{"compound": "trigonal ScCuZnP2", "space_group": "P-3m1", "method": "r2SCAN", "shear modulus [GPa]": 57, "Young's modulus [GPa]": 144}
{"compound": "monoclinic Cs2Ag3F6", "space_group": "C2/m", "method": "r2SCAN+rVV10", "volume [Å³/atom]": 18}
{"compound": "trigonal Ti5Se4S2Cl8", "space_group": "P3", "method": "HSE06", "theoretical band gap [eV]": 0.4}
{"compound": "cubic LuCo2Sn", "space_group": "Fm-3m", "method": "r2SCAN", "largest atomic moment [μB]": 1.39, "magnetisation [T]": 0.00, "size of the spin polarisation at Fermi level [%]": 0.0, "lead of parallel spins over the best other order [meV per magnetic atom]": -92}
{"compound": "rhombohedral LiSiON", "space_group": "R3m", "method": "HSE06", "theoretical least direct gap [eV]": 6.31, "density [g/cm³]": 2.85}
{"compound": "tetragonal Tl2CdSe4", "space_group": "I-4", "method": "G₀W₀@r2SCAN (with r2SCAN's spin-orbit coupling added)", "theoretical least direct gap by G0W0 with spin-orbit coupling [eV]": 0.84, "theoretical excess of the least direct gap over the band gap by G0W0 with spin-orbit coupling [eV]": 0.00}
{"compound": "monoclinic zinc tungstate", "method": "HSE06", "theoretical least direct gap [eV]": 4.44}
{"compound": "tetragonal YbOI", "space_group": "P4/nmm", "method": "the free ion's multiplets", "free f ion's effective moment at 300 K [μB]": 4.5}
{"compound": "triclinic Mn2TiO6", "space_group": "P1", "method": "r2SCAN+rVV10", "energy of formation [eV/atom]": -2.5}
{"compound": "Mn2Ni3Ge3", "space_group": "P63/mcm", "method": "PBEsol", "density [g/cm³]": 7.97, "states at Fermi level [per eV per atom]": 0.69}
{"compound": "trigonal NiMn2Cl6", "space_group": "P-31m", "method": "PBE", "largest atomic moment [μB]": 4.35, "magnetisation [T]": 0.10, "lead of parallel spins over the best other order [meV per magnetic atom]": -19}
{"compound": "columbite manganese niobate", "method": "r2SCAN+U", "density [g/cm³]": 5.26, "energy above competing phases [meV/atom]": -59, "experimental value": "density = 5.26 g/cm³ (columbite, pycnometry)"}
{"compound": "orthorhombic Li2CrO3", "space_group": "Cmcm", "method": "r2SCAN+U", "theoretical least direct gap [eV]": 2.17}
{"compound": "rhombohedral LiMgF3", "space_group": "R3c", "method": "r2SCAN0", "theoretical least direct gap [eV]": 11.62, "density [g/cm³]": 3.03, "energy above competing phases [meV/atom]": 14}
{"compound": "monoclinic AgCuO2", "space_group": "C2/m", "method": "HSE06", "net moment [μB/atom]": 0.0}
{"compound": "rhombohedral zirconium monochloride", "space_group": "R-3m", "method": "r2SCAN+D4", "net moment [μB/atom]": 0.0}
{"compound": "NiGeS", "space_group": "Pca21", "method": "HSE06", "theoretical least direct gap [eV]": 0.57}
{"compound": "orthorhombic OsSbAs", "space_group": "P2_12_12_1", "method": "r2SCAN", "shear modulus [GPa]": 112, "Young's modulus [GPa]": 270}
{"compound": "wurtzite manganese(II) oxide", "method": "PBE", "energy of formation [eV/atom]": -1.4, "experimental value": "MnO (Fm-3m): formation enthalpy = -1.995 eV/atom (298 K)"}
{"compound": "K4As4O9", "space_group": "Pm", "method": "r2SCAN", "energy of formation [eV/atom]": -1.7}
{"compound": "trigonal Lu2TaC2", "space_group": "P-3m1", "method": "r2SCAN+rVV10", "net moment [μB/atom]": 0.0}
{"compound": "tetragonal YScAs", "space_group": "P4/nmm", "method": "PBE", "volume [Å³/atom]": 22}
{"compound": "monoclinic iron(II) fluoride", "space_group": "C2/m", "method": "r2SCAN+U", "energy of formation [eV/atom]": -2.4, "experimental value": "FeF2 (P42/mnm): formation enthalpy = -711.3 kJ/mol (298 K)"}
{"compound": "monoclinic Lu2MgZrO6", "space_group": "P2_1/c", "method": "HSE06", "theoretical least direct gap [eV]": 6.62, "density [g/cm³]": 7.82}